Computed values

Calculations on one impact of a neutral 35 eV Ar atom on fluorinated monoclinic HfO2(-111) at a coverage of 18.3 F nm⁻² (incident along the normal, aimed at a point 0.1 Å from the middle of the widest gap between the top atoms, on a line that passes 1.73 Å from F 1.0 Å above the top and 1.85 Å from F 0.3 Å above the top, slab at 0 K, depths below the host's highest atom, negative above it) with r2SCAN molecular dynamics (remark: one trajectory, not a mean) yield a potential energy gained by the system at time 118.2 fs of 13.36 eV and a potential energy gained by the system at time 202.2 fs of 10.75 eV. Calculations on one impact of a neutral 25 eV H atom on monolayer MoS2 (incident along the normal, aimed at a point 0.1 Å from the highest Mo atom, on a line that passes 1.77 Å from S at the top and 1.80 Å from S at the top, slab at 0 K, depths below the host's highest atom, negative above it) with r2SCAN molecular dynamics (remark: one trajectory, not a mean) yield a potential energy gained by the system at time 5.2 fs of 24.51 eV, a potential energy gained by the system at time 6.3 fs of 1.61 eV, a potential energy gained by the system at time 7.3 fs of 0.15 eV, a potential energy gained by the system at time 8.2 fs of -0.04 eV, a potential energy gained by the system at time 10 fs of 0.00 eV and a potential energy gained by the system at time 11 fs of 0.06 eV.